First-principles data

1. As1 Ir1 Zr1 (P-62m, No. 189): PBEsol volume 16 Å³/atom
2. Cr1 Mo1 Ta4 (P4/mmm, No. 123): r2SCAN+rVV10 volume 16 Å³/atom
3. Ga2 Ge1 Sn1 Y3 (Cm, No. 8): r2SCAN volume 23 Å³/atom
4. Al3 Au4 (Fmmm, No. 69): SevenNet-0 (machine-learned potential) volume 17 Å³/atom
5. As2 Ir1 La1 (R-3m, No. 166): r2SCAN volume 21 Å³/atom
6. Hf1 Si3 Ta4 (I4/mcm, No. 140): r2SCAN volume 16 Å³/atom
7. HfNi6Si6 (P6/mmm): SevenNet-0 (machine-learned potential) volume 12 Å³/atom
8. Ge3 Ni1 Rh1 Si1 (Cm, No. 8): MACE-MPA-0 (machine-learned potential) volume 16 Å³/atom
9. P1 S3 Zn1 (R-3, No. 148): SevenNet-l3i5+D3(BJ) (machine-learned potential) volume 19 Å³/atom
10. Ga6 S1 Se3 Te2 (Cm, No. 8): PET-OMAD-S+D3(BJ) (machine-learned potential) volume 24 Å³/atom
11. Au6 Ca1 La5 (Immm, No. 71): r2SCAN volume 26 Å³/atom
12. Cs3KAg2As2 (Pm): PBEsol volume 34 Å³/atom
13. N2 Te1 Zr2 (P6₃/mmc, No. 194): r2SCAN volume 17 Å³/atom
14. La6SeSO6 (R3): PBEsol volume 21 Å³/atom
15. Co2 Cu1 Fe2 Pt4 (C2/m, No. 12): EAM (force field) volume 13 Å³/atom
16. Ca1 Co1 Ru1 Si2 (I-4m2, No. 119): r2SCAN volume 16 Å³/atom